{"compound": "gaseous Y(NEtMe)2(OH)", "system": "name: bis(ethylmethylamido)(hydroxo)yttrium", "method": "ωB97X-D3(BJ)", "Y-N distance (center to ligand) [Å]": 2.165, "Y-O distance [Å]": 2.045, "N-Y-N angle [degrees]": 114, "N-Y-O angle [degrees]": 123}